Calculated properties

K2S2O5 (space group P21/m); HSE06; theoretical smallest direct gap: 4.923 eV
cubic NbPtAl (space group F-43m, cubic); PBEsol (remark: doubtful: the gap is so narrow that the bands may be crossed or inverted); theoretical smallest direct gap: 0.106 eV
Mg2Zn2SSe3 (space group R3m); GW (G0W0@HSE06); theoretical smallest direct gap: 3.377 eV
tetragonal CdHgZn2S4 (space group P-42m, tetragonal); TASK; theoretical smallest direct gap: 2.216 eV
NaRbK2OI2 (space group I4mm); DD-RSH-CAM; theoretical smallest direct gap: 4.357 eV
trigonal InSiTe3 (space group P-31m, trigonal), (0001)-plane biaxial strain: +0.8%; TASK; theoretical smallest direct gap: 1.372 eV
cubic Ra2ZrSnO6 (space group Fm-3m, cubic), biaxially strained by +2% in the (001) plane, cell otherwise fixed; HSE06; theoretical smallest direct gap: 5.032 eV
monoclinic ScAgSSe (space group Cm, monoclinic), biaxially strained by -3% in the (010) plane, cell otherwise fixed; PBE0; theoretical smallest direct gap: 2.874 eV
Mg2ZnSSe2 (space group P3m1), on the lattice of Cd2ZnSSe2; r2SCAN; theoretical smallest direct gap: 2.235 eV
CuAu-ordered CuInS2 (space group P-4m2); r2SCAN; theoretical smallest direct gap: 0.349 eV [lab value: CuInS2 (chalcopyrite, I-42d): band gap 1.5 eV (298 K)]
tetragonal GaAl2P2Sb (space group I-4m2, tetragonal), (001)-plane biaxial strain: +3%; PBEsol; theoretical smallest direct gap: 0.823 eV
tetragonal In2AlAs2Sb (space group I-4m2, tetragonal), at p = 1.5 GPa; r2SCAN; theoretical smallest direct gap: 0.586 eV